Computed values

The phosphorus–phosphorus complex (PSi–PSi) in β-Si3N4 in P63/m (total magnetic moment 1 μB for q = +1 and 0 μB for q = 0, metastable configuration at q = 0) was studied in HISS (remark: one charge is never the lowest (negative U); this method missed its lab check), where its E(+1/0) - E_VBM equals 3.52 eV and its E_CBM - E(+1/0) equals 3.11 eV.

Within HSE06, C on O's site in monoclinic ZrO2 in P21/c (on the O site with 3 Zr neighbours at a mean 2.09 Å, net spin 1 μB at charge +3 and 2 μB at charge +2) (remark: it has rearranged away from the named sites; one charge is never the lowest (negative U); the spin is unsure) is found to have an E(+3/+2) - E_VBM of 3.09 eV and an E_CBM - E(+3/+2) of 2.20 eV.

Cd on Ga's site next to Cd on Ga's site in wurtzite GaN in P63mc (net spin 2 μB at charge 0 and 1 μB at charge -1) was studied in DD-r²SCAN, where its E(0/-1) - E_VBM equals 0.60 eV and its E_CBM - E(0/-1) equals 3.09 eV.

Within HSE06, Ca on Al's site next to Si on Al's site in alpha-Al2O3 in R-3c (in its lowest form at each charge) (remark: not checked against measurements) is found to have an E(+1/0) - E_VBM of 0.71 eV, a pressure derivative of the (+1/0) level position above the valence-band maximum of -4 meV/GPa and a rate of change with pressure of EC − ET for the (+1/0) level of 56 meV/GPa.

Within DD-RSH-CAM, a substitutional tantalum impurity at the germanium site (TaGe) in Ge4SeS3 in P-1 (ordered alloy, Wyckoff position 2i, coordinated by 3 S at an average distance of 2.44 Å) (remark: spin-orbit coupling matters here, and is left out; less sure for a partly filled d or f shell; a charge may not be stable) is found to have an E(+3/+2) - E_VBM of 0.10 eV, an E_CBM - E(+3/+2) of 1.47 eV, an E(-1/-2) - E_VBM of 1.47 eV and an E_CBM - E(-1/-2) of 0.10 eV.

silicon adatom on free-standing single-layer 1T-SnS2 was studied in r²SCAN+rVV10 (remark: the adatom has sunk in, nearly as a split interstitial; the carrier is lower when delocalised; the same atoms are lower as another defect; such values missed their lab check), where its E(-1/-2) - E_VBM equals 2.62 eV, its E_CBM - E(-1/-2) equals -0.67 eV and its ε(-1/-2) vs. vacuum equals -4.49 eV.

Within rev-vdW-DF2, substitutional CH on the S site in freestanding single-layer 1T-ZrS2 (remark: a carrier spreads over the cell; one charge is never the lowest in HSE06 (negative U); such values missed their lab check) is found to have an E(+1/0) - E_VBM of 0.52 eV, an E_CBM - E(+1/0) of 0.62 eV, an ε(+1/0) vs. vacuum of -6.08 eV, an E(0/-1) - E_VBM of 0.22 eV, an E_CBM - E(0/-1) of 0.92 eV and an ε(0/-1) vs. vacuum of -6.38 eV.

A substitutional vanadium impurity at the aluminum site in GaAl3P4 in P-43m (alloy with ordered site occupancies) was studied in HSE06 (remark: less sure for a partly filled d or f shell; this method missed its lab check), where its E(0/-1) - E_VBM equals 1.96 eV and its E_CBM - E(0/-1) equals 0.34 eV.

A substitutional silver impurity at the gallium site (AgGa) in cubic GaAs (net spin moment: 1 μB for charge -1, 0 μB for charge -2) was studied in r2SCAN (remark: this method missed its lab check), where its E(-1/-2) - E_VBM equals 0.48 eV and its E_CBM - E(-1/-2) equals 0.48 eV. In experiments on GaAs (F-43m), the defect level above the valence band is 0.238 eV (for Ag, acceptor, second of two levels).

The cadmium–vacancy complex (CdGa–VP) in zinc blende GaP in F-43m (ground-state structure at each charge state q) was studied in DD-r²SCAN (remark: the spin is unsure; not checked against measurements), where its E(-1/-2) - E_VBM equals 1.70 eV, its pressure derivative of the (-1/-2) level position above the valence-band maximum equals -8 meV/GPa and its rate of change with pressure of EC − ET for the (-1/-2) level equals -10 meV/GPa.

Ru on Ge's site in cristobalite-like GeSe2 in I-42d was studied in r²SCAN+rVV10 with HSE06 band edges (remark: less sure for a partly filled d or f shell), where its E(+1/0) - E_VBM equals 0.67 eV and its E_CBM - E(+1/0) equals 1.71 eV.

Within DD-RSH-CAM, chromium in an interstitial position (Cr_i) in B-Nb2O5 in C2/c (remark: a lower state may be missing; less sure for a partly filled d or f shell; an unsure finite-size correction; this method missed its lab check) is found to have an E(+5/+3) - E_VBM of 1.27 eV and an E_CBM - E(+5/+3) of 3.55 eV.

Te-site Pb in free-standing 2H-MoTe2 single layer was studied in r²SCAN+rVV10 with spin–orbit coupling (remark: such values missed their lab check), where its E(-1/-2) - E_VBM equals 1.41 eV, its E_CBM - E(-1/-2) equals -0.37 eV and its ε(-1/-2) vs. vacuum equals -3.54 eV.

Within G0W0 from r²SCAN + r²SCAN+rVV10 relaxation energies, interstitial As in h-BN in P63/mmc (remark: a lower state may be missing; an unsure finite-size correction; the host's gap may be too narrow; not converged with the cell's size; not checked against measurements) is found to have an E(-1/-3) - E_VBM of 5.22 eV.

Within DD-PBE0 on r²SCAN geometries, a single interstitial Pt atom in a-Si3N4 (lowest-energy site per supercell, averaged over supercells) (remark: not checked against measurements; a learned potential made the glass; the guest binds to a flaw of the glass in some cells) is found to have an E(+2/0) - E_VBM of 1.63 eV.

Zr on Al's site next to interstitial N in wurtzite AlN in P63mc (in its lowest form at each charge) was studied in DD-r²SCAN (remark: not checked against measurements), where its E(+1/0) - E_VBM equals 2.38 eV, its pressure derivative of the (+1/0) level position above the valence-band maximum equals -5 meV/GPa and its rate of change with pressure of EC − ET for the (+1/0) level equals 49 meV/GPa.

The carbon–tantalum complex (CO–TaHf) in m-HfO2 (ground-state structure at each charge state q) was studied in DD-r²SCAN (remark: its two charges lie on unlike sites or axes; not checked against measurements), where its E(+2/-1) - E_VBM equals 3.12 eV, its pressure derivative of the (+2/-1) level position above the valence-band maximum equals 8 meV/GPa and its rate of change with pressure of EC − ET for the (+2/-1) level equals -1 meV/GPa.

The aluminum–zinc complex (AlSi–ZnSi) in Si-I (net spin moment: 1 μB for charge 0, 0 μB for charge -1) was studied in HISS (remark: this method missed its lab check), where its E(0/-1) - E_VBM equals 0.29 eV and its E_CBM - E(0/-1) equals 1.13 eV.

S on As's site next to a vacancy of Ga in CuAu-I ordered InGaAs2 in P-4m2 (an ordered alloy, in its lowest form at each charge) was studied in HSEsol (remark: not checked against measurements), where its E(-1/-2) - E_VBM equals 0.32 eV, its pressure derivative of the (-1/-2) level position above the valence-band maximum equals -4 meV/GPa and its rate of change with pressure of EC − ET for the (-1/-2) level equals 100 meV/GPa.

Within r2SCAN, the arsenic–nitrogen complex (As_Si–N_i) in 4H-SiC in P63mc (ground-state structure at each charge state q) (remark: the pair may not be bound; one charge would lose its carrier to a band; not checked against measurements) is found to have an E(+2/+1) - E_VBM of -0.18 eV, a pressure derivative of the (+2/+1) level position above the valence-band maximum of 2 meV/GPa and a rate of change with pressure of EC − ET for the (+2/+1) level of 0 meV/GPa.

substitutional Ni on the W site with an adjacent H adatom in freestanding single-layer 2H-WS2 was studied in r²SCAN+rVV10 (remark: such values missed their lab check), where its E(+1/0) - E_VBM equals 0.36 eV, its E_CBM - E(+1/0) equals 1.61 eV, its ε(+1/0) vs. vacuum equals -5.59 eV, its E(0/-1) - E_VBM equals 1.30 eV, its E_CBM - E(0/-1) equals 0.67 eV and its ε(0/-1) vs. vacuum equals -4.65 eV.

Interstitial Ti in 1T-HfS2 in P-3m1 was studied in G0W0 from r²SCAN + r²SCAN+rVV10 relaxation energies (remark: a lower state may be missing; not converged with the cell's size; less sure for a partly filled d or f shell; a charge may not be stable; the guest may have taken a host atom's site; not checked against measurements), where its E(+4/+3) - E_VBM equals 0.85 eV.

Within r²SCAN with HSE06 band edges, a substitutional rhenium impurity at the zinc site (ReZn) in cubic ZnSe (remark: spin-orbit coupling matters here, and is left out; less sure for a partly filled d or f shell; a charge may not be stable; an unsure finite-size correction; the host's gap may be too narrow) is found to have an E(+3/+2) - E_VBM of 0.12 eV and an E_CBM - E(+3/+2) of 2.30 eV.

Within DD-RSH-CAM, palladium in an interstitial position (Pd_i) in rhombohedral YOF (remark: a lower state may be missing; less sure for a partly filled d or f shell; a charge may not be stable; the carriers may be the host's own; the host's gap may be too wide; this method missed its lab check) is found to have an E(+4/+3) - E_VBM of 2.07 eV and an E_CBM - E(+4/+3) of 6.46 eV.

Within HSE06, a substitutional aluminum impurity at the germanium site (AlGe) in rutile GeO2 in P42/mnm (net spin moment: 1 μB for charge 0, 0 μB for charge -1) is found to have an E(0/-1) - E_VBM of 0.24 eV and an E_CBM - E(0/-1) of 3.53 eV.

A substitutional carbon impurity at the aluminum site (CAl) in luzonite Ga3AlAs4 in P-43m (alloy with ordered site occupancies) was studied in r²SCAN with HSE06 band edges (remark: a charge may not be stable; this method missed its lab check), where its E(+1/0) - E_VBM equals 1.16 eV, its E_CBM - E(+1/0) equals 0.52 eV, its E(0/-1) - E_VBM equals 1.33 eV and its E_CBM - E(0/-1) equals 0.34 eV.

Within r2SCAN, Mg on Sc's site in cubic Sc2O3 in Ia-3 (on the Sc site with 6 O neighbours at a mean 2.12 Å, net spin 2 μB at charge +1 and 1 μB at charge 0) (remark: the same atoms are lower as another defect; one charge would lose its carrier to a band; the host itself traps this carrier about as well; this method missed its lab check) is found to have an E(+1/0) - E_VBM of -0.03 eV and an E_CBM - E(+1/0) of 4.46 eV.

Within DD-RSH-CAM, a substitutional lithium impurity at the zinc site (LiZn) in inverse spinel Zn2SnO4 in P4122 (at the 4a Wyckoff position with 6 O nearest neighbours, average distance 2.12 Å) (remark: the host's gap may be too wide; this method missed its lab check) is found to have an E(0/-1) - E_VBM of 1.92 eV and an E_CBM - E(0/-1) of 2.86 eV.

Within r²SCAN with HSE06 band edges, a substitutional gold impurity at the zirconium site (AuZr) in zircon-type ZrSiO4 (remark: spin-orbit coupling matters here, and is left out; less sure for a partly filled d or f shell; the host's gap may be too narrow) is found to have an E(+1/0) - E_VBM of 0.93 eV, an E_CBM - E(+1/0) of 5.52 eV, an E(0/-1) - E_VBM of 1.84 eV, an E_CBM - E(0/-1) of 4.61 eV, an E(-1/-2) - E_VBM of 2.84 eV and an E_CBM - E(-1/-2) of 3.61 eV.

Tungsten in an interstitial position (W_i) in GaAlSb2 in P-4m2 (alloy with ordered site occupancies) was studied in DD-RSH-CAM (remark: a lower state may be missing; spin-orbit coupling matters here, and is left out; less sure for a partly filled d or f shell; a charge may not be stable; this method missed its lab check), where its E(+2/+1) - E_VBM equals 0.14 eV and its E_CBM - E(+2/+1) equals 1.02 eV.

a single interstitial Co atom in a-Na2Si2O5 (lowest-energy site per supercell, averaged over supercells) was studied in r2SCAN (remark: not checked against measurements; a learned potential made the glass), where its E(+2/+1) - E_VBM equals 2.34 eV, its E(+1/0) - E_VBM equals 3.45 eV and its E(0/-1) - E_VBM equals 3.57 eV.

Within r2SCAN, an additional germanium atom in an a-C:H matrix with 36 atomic percent hydrogen (lowest-energy site per supercell, averaged over supercells) (remark: not checked against measurements; the glass is a bond-switching model; charge or spin leaves the guest in some cells; inside a band) is found to have an E(+1/0) - E_VBM of -0.33 eV.